Simulation summary

Task: estimate the r²SCAN result for a Sc₂CuAl₃(213̄1) slab (space group R3̄m).
Answer: work function φ 3.70 eV

Task: estimate the r²SCAN result for the (101) surface of LuCoGa (space group Pnma).
Answer: work function φ 3.37 eV

Task: estimate the r²SCAN result for a Lu₂InSi₂(211) slab (space group P4/mbm).
Answer: work function φ 4.03 eV

Task: estimate the r²SCAN result for a zirconium sesquioxide(001) slab (space group P4₂/nmc).
Answer: work function φ 3.26 eV

Task: estimate the r²SCAN result for a RuTa₂O₆(110) slab (space group P4₂/mnm).
Answer: work function φ 5.47 eV

Q: What does r²SCAN give for a L21 Ni₂ZnGe(110) slab (no spin)?
A: The work function φ is 4.79 eV.

Task: estimate the r²SCAN result for a LiTa₄Os₅(110) slab (space group C2/m).
Answer: work function φ 4.26 eV

Task: estimate the r²SCAN result for an Y₂RuCu(111) slab (space group Fm3̄m).
Answer: work function φ 3.06 eV

Task: estimate the r²SCAN result for a ReGaSi(001) slab (space group P4/nmm).
Answer: work function φ 3.90 eV

Task: estimate the r²SCAN result for the (0001) surface of Hf13Ge2N12 (space group R-3m).
Answer: work function φ 5.46 eV

Task: estimate the r²SCAN result for a Mn₄Al₅Bi(001) slab (space group P4/nmm).
Answer: work function φ 4.06 eV

Task: estimate the r²SCAN result for the (411) surface of TiFe4Co4 (space group I4/mmm).
Answer: work function φ 4.35 eV

Q: What does r²SCAN give for a MgFeIr₂(210) slab (space group Fm3̄m)?
A: The work function φ is 4.19 eV.

Q: What does r2SCAN+rVV10 give for a Cs₂PdAu₂(010) slab (space group Cmce)?
A: The work function φ is 1.67 eV.

Q: What does r²SCAN give for a Hf₂TiSi₂(111) slab (space group P4/mbm)?
A: The work function φ is 4.22 eV.

Task: estimate the r²SCAN result for a HfZr₂Ni₂(010) slab (space group Pnnm) (no spin).
Answer: work function φ 3.06 eV